Computed values

formula, space group, case, theory, remark, result
gas-phase dissociative electron attachment e⁻ + Si(nPr)F3 → SiF3⁻ + nPr, -, -, CCSD(T)//ωB97X-D3(BJ), not checked against measurements, thermodynamic energy threshold E_thr at 0 K 1.84 eV
(0001)-oriented β-Si3N4 with 6.0 NH2 and 6.0 NH surface species per nm², -, "band of the Si-N stretch of NH2 bonded to Si (mixed with the motion of the slab's own bonds; one mode per cell) at the reacting site before the step N-H* + SiMe3Cl → N-SiMe3* + HCl, simulation cell of 1.5 nm²", GGA-PBEsol, -, average interatomic distance in the bonds that stretch 1.732 Å
gaseous GaCl2I, -, name: dichloroiodogallium, binary-encounter-Bethe (BEB) theory on Hartree-Fock orbitals with an ωB97M-V threshold, not checked against measurements, total cross section for ionization by electron impact at 12 eV 0.484 Å²; total cross section for ionization by electron impact at 15 eV 2.31 Å²; total cross section for ionization by electron impact at 20 eV 5.77 Å²; total cross section for ionization by electron impact at 30 eV 9.91 Å²; total cross section for ionization by electron impact at 50 eV 12.9 Å²; total cross section for ionization by electron impact at 70 eV 13.3 Å²
low-density amorphous InGaZnO4 (5.24 g/cm³), -, "Ga atom (bonded to 4 O; 3.99 Å from the defect) at an O vacancy (charge 0; the missing O was bonded to 2 Ga and 1 Zn; nearest metals Zn at 1.4 Å, Ga at 1.7 Å, Ga at 2.8 Å, Ga at 3.6 Å and In at 3.7 Å)", HSE06 on r²SCAN geometries, such values missed their lab check; a learned potential made the glass, ⁷¹Ga quadrupolar coupling constant C_Q -12.6 MHz
the gas-phase dissociation WF5(NEt2) → WF5 + NEt2, -, -, PBE0-D3(BJ)//ωB97X-D3(BJ), not checked against measurements, dissociation energy at 0 K 3.06 eV
WOI3, Pnnm, -, rev-vdW-DF2, open d shells are described poorly without a U, volume 31 Å³/atom
otherwise H-terminated 4H-SiC(11-20), -, "reaction SiCl2(g) → SiCl2* (addition to dangling bonds; the Si atom bridges the two sites) at two bonded surface atoms (bare Si and bare C), surface supercell of 1.07 nm²", RPBE//r²SCAN+rVV10, not checked against measurements, energy of the product relative to the separated reactants -1.13 eV
silicon vacancy (V_Si) near the interface of SiO2 with (001)-oriented Si0.75Ge0.25 coherently strained to silicon, -, "8.9 Å from interface 2 on the Si0.75Ge0.25 side, at a site with 1 Ge and 3 Si nearest neighbours", HSE06 hybrid DFT, one site in one model; shallow levels aren't counted; a nearby site is lower; a lower state of another sort isn't counted, stable charge state at the VBM of Si0.75Ge0.25 0.00 e; equilibrium charge state with E_F at the conduction band edge of Si0.75Ge0.25 -2 e
amorphous SiO2 with 4.1 OH/nm², -, "reaction O-H* + SiH3(nBu) → O-SiH2(nBu)* + H2 (SiH3(nBu) = butylsilane), surface cell area 1.45 nm², p = 10 Pa", transition-state theory on optB88-vdW//r²SCAN+rVV10, not checked against measurements; one patch of a glass that a learned potential made; the slab has a lower form, log10 of the first-order rate constant for desorption of the gaseous product in s⁻¹ at 250 °C 12.2
gas-phase reaction Y(iPr-fmd)3 + H2O → Y(OH)(iPr-fmd)2 + HiPr-fmd, -, "iPr-fmd: N,N'-diisopropylformamidinato", r²SCAN-D4//PBE0-D3(BJ), not checked against measurements, reaction enthalpy ΔH_r at T = 298 K 35.8 kJ mol⁻¹
fluorine-passivated α-Al2O3(0001) with 15.3 fluorine atoms per nm², -, "reaction AlBr2* + F* → Al vacancy + AlFBr2(g) at a top Al atom (originally bonded to 3 O and 3 F), cell area 1.37 nm²", HSE06-D3(BJ)//r²SCAN+rVV10, not checked against measurements; a state may be metastable, ΔE_des of the etch product 2.21 eV
amorphous SiBCN with 8 at.% H (Si28B24N54C8H10 model), -, "reaction Si-N + H2O → Si-OH + H-N of one molecule with one Si-N bond, single reaction site picked for a low TS: breaking bond 1.84 Å, first shell of attacked Si 4 N, first shell of leaving N 3 Si, angles to the bond at leaving atom 108° and 129°", PBE0-D3(BJ) on r²SCAN+rVV10 geometries, the same calculation in r2SCAN+rVV10 missed its lab check on reaction energies; the glass is a bond-switching model; this glass's gap and easiest reactions may be those of defects, "Δ_rE relative to the infinitely separated molecule and glass, negative if exoergic -2.14 eV"
cubic yttria, #206, "interstitial H diffusion, path: the lowest for long-range travel, charge +1", r2SCAN meta-GGA, not checked against measurements, "activation energy for migration under hydrostatic strain, volume change -1.5% 0.932 eV; activation energy for migration under hydrostatic strain, volume change +1.5% 0.913 eV; E_m at -2% biaxial (001) in-plane strain, most favourable orientation 0.897 eV; E_m at +2% biaxial (001) in-plane strain, most favourable orientation 0.771 eV; lowest migration barrier over all orientations with uniaxial stress along [110] giving -1% strain 0.922 eV; lowest migration barrier over all orientations with uniaxial stress along [110] giving +1% strain 0.862 eV"
m-hafnia, -, "H_i–N_i, net magnetization 1 μB (q = -1), 0 μB (q = -2), metastable geometry for q = -2", r2SCAN meta-GGA, "one charge is never the lowest (negative U); the same atoms are lower as another defect; the host also self-traps holes; such barriers missed their lab check, and real ones can be far lower", Marcus activation energy for hole capture by the defect in charge state -2 0.07 eV
gas-phase reaction TiCl3(OMe) → TiCl3 + OMe, -, -, a collision-limit estimate on PBE0-D3(BJ), not checked against measurements, "log10(k∞,max/s⁻¹) at 200 °C -22.5; log10(k∞,max/s⁻¹) at 300 °C -15.3; log10(k∞,max/s⁻¹) at 400 °C -10.3"
CCH2CH2C* → CCH2CHC* + H* on Ir(111), -, -, rev-vdW-DF2, -, stretched C-H bond length in the TS geometry (bond breaking) 1.63 Å; magnitude of the TS imaginary frequency with the slab atoms held fixed 754 cm⁻¹; net atomic Bader charges summed over the adsorbate in the transition state -0.52 e; zero-point energy correction to the forward activation energy -0.15 eV